rev-vdW-DF2//r²SCAN+rVV10 gives the etch reaction CuCl2(s) + PF3(g) → CuCl2(PF3)(g) of bulk CuCl2 (space group C2/m) (remark: only r2SCAN+rVV10 has a lab check's verdict) an overall reaction energy per atom removed of 1.03 eV. rev-vdW-DF2//r²SCAN+rVV10 predicts that the reaction Zr* + 4 F* + 4 Si(CH3)3(OCH3)(g) → Zr vacancy + Zr(OCH3)4(g) + 4 SiF(CH3)3(g) at a top Zr atom (originally bonded to 6 F) on (-111)-oriented β-ZrF4 surface (1.80 nm² surface cell) (remark: r2SCAN+rVV10 missed its lab check on which materials etch) has an overall reaction energy per atom removed of 1.83 eV. ωB97M-V//r²SCAN+rVV10 predicts that the reaction Cd* + 2 F* + 2 HNMe2(g) → Cd vacancy + Cd(NMe2)2(g) + 2 HF(g) at a top Cd atom (originally bonded to 7 F) on CdF2(111) (1.50 nm² cell) (remark: r2SCAN+rVV10 missed its lab check on which materials etch) has an overall reaction energy per atom removed of 6.09 eV. ωB97M-V//r²SCAN+rVV10 predicts that the reaction Li* + F* + CH3COOH(g) → Li vacancy + Li(CH3COO)(g) + HF(g) at a top Li atom (originally bonded to 5 F) on LiF(100) (1.18 nm² surface cell) (remark: r2SCAN+rVV10 missed its lab check on which materials etch) has an overall reaction energy per atom removed of 3.69 eV. RPBE//r²SCAN+rVV10 predicts that the reaction Al* + 3 F* + PEt3(g) → Al vacancy + AlF3(PEt3)(g) at a top Al atom (originally bonded to 6 F) on alpha-AlF3 (01-12), 6-fold coordinated site (1.92 nm² surface cell) (remark: not checked against measurements) has an overall reaction energy per atom removed of 1.96 eV. ωB97M-V//r²SCAN+rVV10 predicts that the reaction Zr* + 4 F* + 2 N2H4(g) → Zr vacancy + ZrF4(N2H4)2(g) at a top Zr atom (originally bonded to 6 F; already out on the surface, 6.4 Å from its lattice site) on fluorinated monoclinic ZrO2(-111) surface at a F coverage of 18.0 nm⁻² (rebuilt surface, 1.33 nm² simulation cell) (remark: not checked against measurements; the surface has many rebuilt forms, and lower ones may exist; the surface is metastable, as it has a lower form) has an overall reaction energy per atom removed of 0.35 eV. HSE06-D3(BJ)//r²SCAN+rVV10 gives the reaction Cu* + Cl* + NMe3(g) → Cu vacancy + CuCl(NMe3)(g) at a top Cu atom (originally bonded to 3 Cl) on CuCl(110) (1.60 nm² cell) (remark: not checked against measurements; the whole slab distorted, so it may not be the real surface) an overall reaction energy per atom removed of 1.08 eV. RPBE//r²SCAN+rVV10 gives the reaction Sn* + 4 F* + N2H4(g) → Sn vacancy + SnF4(N2H4)(g) at a top Sn atom (originally bonded to 6 F) on SnF4(001) (1.65 nm² surface cell) (remark: not checked against measurements) an overall reaction energy per atom removed of 0.53 eV. ωB97M-V//r²SCAN+rVV10 gives the reaction La* + 3 HCl(g) + NH3(g) → La vacancy holding 3 H + LaCl3(NH3)(g) at a top La atom (originally bonded to 6 O) on pristine (0001) facet of h-La2O3 (1.20 nm² surface cell) (remark: not checked against measurements; the last uptake includes an O atom's return to its site) an overall reaction energy per atom removed of -2.20 eV. rev-vdW-DF2//r²SCAN+rVV10 predicts that the reaction Al* + 3 F* + NMe3(g) → Al vacancy + AlF3(NMe3)(g) at a top Al atom (originally bonded to 3 F and 3 O) on fluorinated α-Al2O3(0001) with 10.2 F/nm² (rebuilt surface, 1.37 nm² simulation cell) (remark: not checked against measurements; the surface has many rebuilt forms, and lower ones may exist) has an overall reaction energy per atom removed of 2.18 eV. rev-vdW-DF2//r²SCAN+rVV10 gives the reaction Zr* + 4 F* + 2 NH3(g) → Zr vacancy + ZrF4(NH3)2(g) at a top Zr atom (originally bonded to 6 F) on (-111)-oriented β-ZrF4 surface (1.80 nm² surface cell) (remark: not checked against measurements) an overall reaction energy per atom removed of 0.35 eV. r²SCAN+rVV10 gives the reaction Cr* + 3 F* + SiCl4(g) → Cr vacancy + CrF2Cl(g) + SiFCl3(g) at a top Cr atom (originally bonded to 5 F) on CrF3(01-12) surface at its five-coordinated site (1.27 nm² surface cell) (remark: this method missed its lab check on which materials etch; includes a rearrangement of the surface) an overall reaction energy per atom removed of 5.55 eV. HSE06-D3(BJ)//r²SCAN+rVV10 predicts that the reaction Mg* + 2 Cl* + 2 Hdmae(g) → Mg vacancy + Mg(dmae)2(g) + 2 HCl(g) (dmae = 2-dimethylaminoethoxide) at a top Mg atom (originally bonded to 5 Cl) on MgCl2(10-14) (1.56 nm² surface cell) (remark: r2SCAN+rVV10 missed its lab check on which materials etch) has an overall reaction energy per atom removed of 3.83 eV. rev-vdW-DF2//r²SCAN+rVV10 gives the reaction Ga* + 3 F* + Ga(NMe2)3(g) → Ga vacancy + GaF2(NMe2)(g) + GaF(NMe2)2(g) at a top Ga atom (originally bonded to 6 F) on sixfold-coordinated site on GaF3(01-12) (2.01 nm² surface cell) (remark: r2SCAN+rVV10 missed its lab check on which materials etch) an overall reaction energy per atom removed of 3.12 eV. RPBE//r²SCAN+rVV10 predicts that the reaction In* + 3 F* + 2 N2H4(g) → In vacancy + InF3(N2H4)2(g) at a top In atom (originally bonded to 6 F) on InF3(01-12) (1.17 nm² cell) (remark: not checked against measurements) has an overall reaction energy per atom removed of 1.33 eV. rev-vdW-DF2//r²SCAN+rVV10 predicts that the reaction Fe* + 3 F* + Hhfac(g) → Fe vacancy + FeF2(hfac)(g) + HF(g) at a top Fe atom (originally bonded to 5 F) on FeF3(01-12) surface at its five-coordinated site (1.33 nm² surface cell) (remark: r2SCAN+rVV10 missed its lab check on which materials etch) has an overall reaction energy per atom removed of 3.19 eV.